Calculated properties

Task: estimate the r²SCAN result for Ga4La2PdRh3 (P-4m2).
Answer: partial DOS of La 5d states at EF per eV and La atom 0.70, partial DOS of La 4f states at EF per eV and La atom 0.093, partial DOS of Rh 4d states at EF per eV and Rh atom 0.44, partial DOS of Pd 4d states at EF per eV and Pd atom 0.15, partial DOS of Ga 4s states at EF per eV and Ga atom 0.051 and partial DOS of Ga 4p states at EF per eV and Ga atom 0.47

Task: estimate the r²SCAN result for Ru3Ti2Zr (P4/mmm).
Answer: partial DOS of Zr 4d states at EF per eV and Zr atom 0.25, partial DOS of Ti 3d states at EF per eV and Ti atom 0.25 and partial DOS of Ru 4d states at EF per eV and Ru atom 0.13